Calculated properties

Crystal & System & Method & Remark & Result \\
\hline
nitrogen incorporated in place of oxygen in the amorphous InGaZnO$_{4}$ network & O site with d(O–Ga) = 1.84 Å, d(O–Zn) = 1.96 Å, d(O–In) = 2.19 Å in the defect-free cell & HSE06 & a learned potential made the glass; not checked against measurements, and a related check on crystals missed; a single hole may be bound too weakly; one site in one model; includes a lasting rearrangement of the glass & effective correlation energy U 0.81 eV \\
CH$_{3}$O-covered Al/Co-terminated CoAl(110) & in-plane cell area 0.91 nm² & rev-vdW-DF2 & not checked against measurements; the surface itself rearranges; the program warned about an electronic state & mean formation energy per adsorbate (12.1 per nm², against CH4(g), H2O(g) and H2(g)) 0.75 eV \\
conversion of surface-bound cyclo[C(CHCH)CH(O)CHCHCHCH] to cyclo[C(CHC)CH(O)CHCHCHCH] by O adatoms, with OH* as co-product, on Ru(10$\bar{1}$1) & - & RPBE//rev-vdW-DF2 & not checked against measurements & reaction energy (each species adsorbed separately) 0.17 eV \\
the reaction NiF2* → NiF* + F* on Ni-terminated δ-Ni2Si(100) (axes b < a < c) & - & harmonic transition-state theory on r²SCAN+rVV10//rev-vdW-DF2 & the same calculation in rev-vdW-DF2 missed its lab check on barriers; may include the slab's own magnetism; no saddle, as the path falls straight to the products & log10 of the backward rate constant in s⁻¹ (300 °C, per site at unit coverages) 8.0 \\
trisilylamine adsorbed on amorphous Al2O3 with 7.2 F per nm² & coverage 0.90 per nm², intact & RPBE-D3//r²SCAN+rVV10 & not checked against measurements; one small patch, and a learned potential made the glass; the surface is metastable, as it has a lower form & adsorption energy (negative if bound) -1.11 eV \\
pair of neutral Cl and Tl atoms in vacuum & classical trajectories on the repulsive branch of the lowest potential curve found, Cl impinging on stationary Tl, laboratory impact energy & scalar-relativistic r²SCAN & not checked against measurements & nuclear stopping cross section (at 117 eV) 133 eV Å²; nuclear stopping cross section (at 352 eV) 246 eV Å²; nuclear stopping cross section (at 1173 eV) 445 eV Å²; nuclear stopping cross section (at 3520 eV) 682 eV Å² \\
reaction of Ge(OH)$_{3}$-OH with H$_{3}$PO$_{4}$ in water that breaks the Ge-O bond & 3 additional explicit water molecules, 1 M etchant, associative pathway, not the lowest path found & ωB97M-V/SMD//B3LYP-D4 & this method missed its lab check & Gibbs energy barrier at 25 °C (largest rise from the reactants or any minimum reached first) 44.4 kJ/mol \\
a-InGaZnO (In:Ga:Zn = 1:3:6) & In atom (bonded to 5 O; 3.96 Å from the defect) at an O vacancy holding one H (charge -1; as H on metal; the missing O was bonded to 1 Ga and 2 Zn; nearest metals Ga at 1.5 Å, Zn at 1.7 Å, Zn at 1.8 Å, Zn at 2.7 Å and Ga at 3.3 Å) & r2SCAN & such values missed their lab check, which had only other elements; a learned potential made the glass; metals trap two of the electrons, and in HSE06 such forms are almost never as stable as charge +1 & quadrupole coupling C_Q of ¹¹⁵In 194 MHz; field-gradient asymmetry η 0.73 \\
SiCl$_{2}$SiCl$_{3}$* → SiCl$_{3}$* + SiCl$_{2}$* on Ni/Si-terminated NiSi(111) & - & r²SCAN+rVV10//rev-vdW-DF2 & the same calculation in rev-vdW-DF2 missed its lab check; an earlier saddle may be higher & activation barrier from the adsorbed reactant 0.38 eV \\
Si & nearest-neighbor Sb$_{Si}$–V$_{Si}$ pair, overall spin moment 1 μB when the defect charge is 0, 0 μB when it is -1, metastable arrangement when it is 0 & HISS & the spin is unsure; may be a broken-symmetry spin state; it has rearranged away from the named sites & mass-weighted displacement ΔQ between the charge states (0/-1) 9.46 amu^½ Å; largest displacement of an atom between the charge states (0/-1) 0.76 Å \\
chlorine incorporated in place of oxygen in an amorphous In-Ga-O network (In-to-Ga ratio of 1 to 2) & threefold O site in the pristine host, with Ga at 1.83 Å and In at 2.06 and 2.15 Å & r2SCAN & a learned potential made the glass; not checked against measurements; one site in one model; in a larger cell the conduction band may take its electrons & transition level below conduction band (+1/-1) -0.60 eV \\
Si dangling bond (backed by three C) with added OH near the interface of SiO2 on the polar faces of 4H-SiC & 0.8 Å into the 4H-SiC from its (0001) silicon-face interface with SiO$_{2}$ (interface 1) & HSE06 & one site in one model & net spin moment (charge state 0) 0.00 μB \\